Calculated properties

Formula; Space group; Case; Functional; Remark; Result
diamond-cubic Ge; #227; B_Ge-S_Ge associate, at the measured lattice, charge +1, atom: Ge with 1 S at 2.43 Å and 3 Ge at 2.45 to 2.47 Å, 2.4 Å from the defect; r2SCAN ΔSCF; "such values missed their lab check; one k-point can split like atoms by about 0.3 eV; less sure, as charge may have moved towards the hole"; "Ge 2p core-level shift relative to the perfect crystal 0.80 eV; final-state term of the Ge 2p CLS (referenced to the defect-free bulk) 0.05 eV"
non-crystalline HfO2 layer over a non-crystalline In2O3 underlayer; -; "N on O's site with added H (charge +6; 4.6 Å into the amorphous In2O3 from the interface; nearest its centre are O at 1.5 Å, H at 1.7 Å and N at 1.7 Å) in a stack"; PBEsol on HSE06 geometries; "atoms' shifts narrowly missed their lab check; one small model of the interface; includes a wider rearrangement of the stack; an unsure alignment; atoms move off their sites"; "defect-induced initial-state O 1s core-level shift for one atom 1.5 Å from the defect center 2.58 eV; defect-induced initial-state O 1s core-level shift for one atom 2.1 Å from the defect center 0.97 eV; defect-induced initial-state O 1s core-level shift for one atom 2.2 Å from the defect center 0.51 eV; defect-induced initial-state O 1s core-level shift for one atom 2.3 Å from the defect center 0.69 eV; defect-induced initial-state In 3d core-level shift for one atom 2.5 Å from the defect center 0.69 eV; defect-induced initial-state O 1s core-level shift for one atom 2.5 Å from the defect center 2.53 eV"
gaseous GeCl4(NHMe2); -; name: tetrachloro(dimethylamine)germanium; G0W0@ωB97X-D3(BJ)//ωB97X-D3(BJ); -; IE of occupied level 13, numbered from the top with degenerate levels merged 18.3 eV
dissociation of WCl5(NiPr2) into WCl4(NiPr2) and Cl in the gas phase; -; -; PBE0-D3(BJ)//ωB97X-D3(BJ); not checked against measurements; bond strength (BDE, 0 K) 1.89 eV
cubic SiC (3C, F-43m) with 3.12% of the carbon atoms replaced by sulfur (1.5×10²¹ cm⁻³); -; periodic array of neutral dopants, at the undoped r2SCAN lattice, no spin-orbit coupling; TASK on r2SCAN geometries; not checked against measurements; "Fermi energy measured from the bottom of the conduction band for rigid filling of the undoped host bands with as many electrons 1.031 eV; N(EF) of the undoped host with rigid bands filled to the same electron concentration 5.2e+21 per eV per cm³"
F on O's site in amorphous InGaZnO4; -; at an O site originally bonded to Ga at 1.89 Å, Ga at 1.89 Å, In at 2.20 Å; DD-PBE0; "a learned potential made the glass; not checked against measurements; one site in one model; includes a lasting rearrangement of the glass"; Fermi level, counted upwards from the conduction band minimum, at which the ion takes two electrons and parts into a neutral O vacancy and a distant ion (charge +1) 0.36 eV
single Na adatom on clean TaC(100); -; -; RPBE; "the same calculation in r2SCAN+rVV10 missed its lab check on barriers; the program warned about an electronic state"; activation energy for adatom hopping along the easiest direction 0.083 eV
a-InZnO (In:Zn = 1:2); -; O atom (neighbours Zn at 1.91 Å (which has 4 O), Zn at 2.00 Å (5 O), In at 2.11 Å (6 O), Zn at 2.40 Å (5 O)), defect-free, quenched sample 3; DFT-r2SCAN; "not checked against measurements; a learned potential made the glass"; initial-state O 1s core-level shift (CLS) from the mean O binding energy in the defect-free film -0.85 eV
clean α-Al2O3(0001) slab; -; "Cl atom (bonded to Sn; one of 2 alike) of intact adsorbed SnCl4, coverage 0.73 per nm²"; r2SCAN ΔSCF on r2SCAN+rVV10 geometries; "not checked against measurements; partly dissociated, with a bond stretched by over 18%; at best metastable, as a reacted form is lower"; "Cl 2p3/2 binding energy shift relative to Cl bonded to Sn in gas-phase SnCl4 -3.20 eV; initial-state component of the Cl 2p3/2 binding energy shift with respect to Cl bound to Sn in gaseous SnCl4 -2.13 eV; Cl 2p3/2 BE shift due to final-state effects, referenced to Cl bound to Sn in SnCl4 vapor -1.07 eV"
zincblende InSb; -; vanadium incorporated on the indium sublattice, in the growth that favours it most, with chemical potentials relative to the elements of -0.36 eV for V and -0.29 eV for In; r2SCAN+rVV10 with HSE06 band edges; "an unsure finite-size correction; not checked against measurements"; "formation energy E_f of the defect with charge 0 for a Fermi level at the top of the valence band 1.19 eV; formation energy E_f of the defect with charge -1 for a Fermi level at the top of the valence band 1.94 eV; energy of defect formation with the Fermi level at the gap centre 1.19 eV"
a-GaZnO (Ga:Zn = 1:1); -; "O atom (bonded to 4 Zn; 3.73 Å from the defect) at an O vacancy holding two H (charge +2; as one H on metal and a hydroxyl; the missing O was bonded to 1 Ga and 2 Zn; nearest metals Ga at 1.7 Å, Zn at 2.1 Å, Zn at 2.1 Å, Zn at 2.9 Å and Zn at 3.8 Å)"; HSE06 on r2SCAN geometries; "such values missed their lab check; a learned potential made the glass"; ¹⁷O quadrupole coupling constant (C_Q) 1.86 MHz
isolated Al adatom on Ta(110) under 1.5% biaxial tensile strain; -; -; DFT-PBEsol; the same calculation in r2SCAN+rVV10 missed its lab check on metal adatoms; Eb of the adatom relative to the free atom (negative = bound) -4.003 eV
zinc blende ZnS doped with 8.33% Cd on the cation sites; -; stress-free, one quasi-random Zn44Cd4S48 cell; DFT (LDA); not checked against measurements; energy difference from the wurtzite phase, E − E_wurtzite -6.6 meV per formula unit
ZB GaAs; -; Sn_As, net spin 1 μB at charge 0 and 0 μB at charge -1; DFT-HSE06; such values missed their lab check; "effective phonon energy at charge 0, 0/-1 configuration coordinate 15 meV; Franck–Condon shift dFC in charge state -1, from the geometry of charge state 0 0.16 eV; Huang–Rhys factor S for relaxation in charge state -1 from the geometry of charge state 0 8.0; effective phonon energy at charge -1, 0/-1 configuration coordinate 19 meV; emission FWHM at 0 K for electron capture in charge state 0 0.15 eV"
wurtzite AlN; -; Hf_Al-Zn_Al associate, charge -1, spin 1/2, about Cs symmetry, nucleus: Al with 4 N at 1.87 to 1.91 Å, 3.26 Å from the atom with the most spin; r2SCAN on HSE06 geometries; -; "²⁷Al CQ 3.34 MHz; spin density integrated over the atom's Voronoi cell 0.011 electrons"
diffusion of the pair of substitutional Cl and a vacancy on Al sites along the coincidence interface of Al3Sc(111) with Si-terminated 3C-SiC(111); -; matched at 4:13 surface cells, rotated by 13.9°, SiC strained by 4.1% and 4.1%; RPBE; "the same calculation in r2SCAN missed its lab check; an idealized interface"; segregation energy relative to the same defect in bulk Al3Sc (negative = favourable) -1.81 eV
tetragonal Ti2CN; #141; vacancy-mediated zinc diffusion on the titanium sublattice, an ordered alloy; DFT-r2SCAN; "this method missed its lab check; diffusion in real samples may be far faster"; Ea for diffusion, equilibrium cv, vs. bulk Ti 9.57 eV
a-GaZnO (Ga:Zn = 5:1); -; "O atom (bonded to 1 Ga and 2 Zn; to 2 Ga and 1 Zn without the defect; 3.75 Å from the defect) at an O vacancy (charge +2; the missing O was bonded to 2 Ga and 1 Zn; nearest metals Ga at 2.1 Å, Ga at 2.5 Å, Zn at 2.6 Å, Ga at 2.9 Å and Ga at 3.3 Å)"; HSE06 on r2SCAN geometries; "such values missed their lab check; a learned potential made the glass; includes a lasting rearrangement of the glass; the sign means little, as η is near 1"; ¹⁷O quadrupole coupling constant (C_Q) 4.67 MHz
gaseous Zn(NH2); -; name: amidozinc; binary-encounter-Bethe (BEB) theory on G0W0 levels//ωB97X-D3(BJ); not checked against measurements; "electron-impact TICS at 8 eV 0.00681 Å²; electron-impact TICS at 10 eV 0.339 Å²; electron-impact TICS at 12 eV 0.836 Å²; electron-impact TICS at 15 eV 1.59 Å²; electron-impact TICS at 20 eV 2.79 Å²; electron-impact TICS at 30 eV 4.45 Å²"
non-crystalline TiSi2O6; -; reaction Si-O + NH3 → Si-NH2 + H-O of one molecule with one Si-O bond, at one 1.63 Å bond picked as typical, with the attacked Si bonded to 4 O, and the leaving O to 2 Si at an angle of 126° to the bond; PBE0-D3(BJ) on r2SCAN+rVV10 geometries; a learned potential made the glass; "computed E_LUMO − E_HOMO at Γ for the starting cell without the molecule 5.76 eV; computed Γ-point band gap of the supercell in the pre-reaction complex 5.80 eV; computed gamma-point energy gap of the simulation cell at the TS geometry 5.66 eV; computed Γ-point band gap of the product supercell 5.80 eV"
a Si vacancy with added H near the interface of pseudomorphic Si0.75Ge0.25 on Si(001); -; 3.4 Å into the Si from interface 1; DFT-r2SCAN; "one site in one model; not checked against measurements"; "binding energy (positive if bound) relative to interstitial H 6.8 Å into the Si (Fermi level at mid-gap of Si0.75Ge0.25) 2.35 eV; binding energy (positive if bound) relative to interstitial H 6.8 Å into the Si (Fermi level at the CBM of Si0.75Ge0.25) 1.90 eV"
alpha-quartz SiO2; #154; Ge_Si-S_O associate, charge -1, spin 1/2, about C1 symmetry, nucleus: O with 1 Si at 1.59 Å and 1 Ge at 1.84 Å, 1.84 Å from the atom with the most spin; DD-PBE0 on HSE06 geometries; a lower, rearranged state exists; "isotropic hyperfine parameter a for ¹⁷O -131 MHz; A_dip(¹⁷O) (A∥ = A_iso + 2A_dip) -24.3 MHz; electric quadrupole interaction constant eQV_zz/h of O-17 -4.58 MHz; spin density integrated over the atom's Voronoi cell 0.149 electrons"
anatase TiO2 with 1 La for Ti and 1 interstitial Li in 16 formula units; -; lowest arrangement found, stress-free, space group P1; r2SCAN+rVV10; not checked against measurements; "effective coordination number (ECN) of titanium 5.6; maximum displacement of titanium atoms from their ideal sites 0.30 angstrom; maximum displacement of oxygen atoms from their ideal sites 0.70 angstrom; mean bond distance around Li 1.926 angstrom; smallest nearest-neighbor distance around Li 1.887 angstrom; effective coordination number (ECN) of lithium 4.6"
2H-stacked MoTe2 (P63/mmc) in which vanadium substitutes for 4.17% of the molybdenum atoms (impurity density 5.4×10²⁰ cm⁻³); -; bulk layered crystal, periodic array of neutral dopants, at the undoped r2SCAN+rVV10 lattice, no spin-orbit coupling; TASK on r2SCAN+rVV10 geometries; "the same calculation in HSE06 missed its lab check; the sampled k-points may miss some valleys"; "blue shift of the absorption edge of the undoped host at the same hole concentration in jellium 0.103 eV; optical mass m_opt with the acceptors replaced by host atoms and jellium at the same hole count 1.13 mₑ; bare plasma energy of the undoped host with the same number of holes in jellium 0.812 eV"
β-Si3N4(0001) surface with 6.0 NH2 groups and 6.0 NH groups per nm²; -; "etch step (*N)GeF3 + HF(g) → *NH + GeF4(g) (HF breaking the last Ge-N back bond; once the site has reacted with 2 HF; Ge in place of the reacting Si atom; the site also has a dative bond to *NH; the site also has a dative bond to *NH2), 1.50 nm² cell"; HSE06-D3(BJ)//r2SCAN+rVV10; "not checked against measurements; other bonds change too; the by-product is still bonded; the reference surface relaxed to a lower form"; "reaction energy from separated reactants to adsorbed products -0.78 eV; E_des of the gaseous product 1.41 eV"
nitrogen on the oxygen site near the interface of a-HfO2 on a-InGa3Zn2O8; -; 5.5 Å into the amorphous HfO2 from interface 1, at a site bonded to 4 Hf; DFT-r2SCAN; "one site in one model; a metastable level in HSE06; the same calculation in HSE06 missed its lab check"; (0/-1) charge transition level above the VBM of amorphous InGa3Zn2O8 1.67 eV
gas-phase oxidative addition Ir(EtCp)(CO) + CH4 → IrH(EtCp)(CH3)(CO); -; -; ωB97X-D3(BJ); -; "ΔS_act at 298 K and 1 bar (triplet PES, separated reactants as reference) -126.8 J/(mol K); ZPE correction to ΔH‡ (triplet surface, relative to separated reactants) -9.7 kJ mol⁻¹"
OH⁻-induced rupture of the Si–C bond of SiF3-CH2Si(OH)3 (a molecular model of SiC or SiCO) in aqueous media; -; 3 further explicit waters, etchant at 1 mol/L, associative path; PBE0-D3(BJ)/SMD//B3LYP-D4; this method missed its lab check; "Gibbs energy change ΔG for forming the prereaction complex from the separated reactants at 25 °C -14.8 kJ mol⁻¹; Gibbs energy of the first transition state relative to the separated reactants (2 Si-O bonds form and H transfer, 25 °C) 42.7 kJ/mol; Gibbs free energy of the intermediate (adduct) relative to the separated reactants at 25 °C -7.9 kJ mol⁻¹; Gibbs energy of the Si–C cleavage/H-transfer transition state (TS2) at 25 °C measured from the reactants at infinite separation 77.1 kJ mol⁻¹; ΔG(separated reactants → product complex) at 25 °C -146.8 kJ mol⁻¹"
hexagonal Zr; #194; substitutional Os solute on the Zr site at the (0001) deformation fault (I2); RPBE on r2SCAN geometries; "not checked against measurements; a lower structure may be missing; may be too low, as whole planes slid"; "E_seg at the site nearest the fault plane, negative for binding 0.108 eV; E_seg at the most stable site near the fault, negative for binding -0.167 eV"
elementary step SiH2I2* → I* + SiH2I* on an Si-terminated MnP-type RhSi(011) slab (lattice setting b < a < c) carrying 12.6 preadsorbed Si per nm²; -; 1.58 nm² cell; RPBE//rev-vdW-DF2; "the search may have missed a lower arrangement of the layer; the reactant is unbound in this method, so this means little"; reaction barrier measured from the adsorbed reactant 0.27 eV
pristine Mo(110) slab; -; "band of the symmetric Ru-C stretch of CH bonded to two C and Ru (mixed with the symmetric Mo-Ru stretch of Ru bonded to five C and four Mo; one mode per cell) at the reacting site after the step RuCp2 → Ru(C5H5)* + C5H5*, 1.1 nm² cell"; r2SCAN+rVV10; "not checked against measurements; the product may have lower forms"; surface-normal component of the infrared intensity per cell 0.2 km/mol
4H-SiC; P63mc; Ge on Si's site next to a vacancy of C, on the hexagonal site of Si and the quasi-cubic site of C, net spin 0 μB at charge +2 and 1 μB at charge +1; DFT-HSE06; "the carrier changes its orbital on the way; such barriers missed their lab check, and real ones can be far lower"; "Eb (Marcus), electron capture, q = +2 0.38 eV; classical hole-capture energy barrier from the crossing of the configuration-coordinate curves, initial charge +1 0.48 eV; Marcus activation energy for hole capture by the defect in charge state +1 0.53 eV"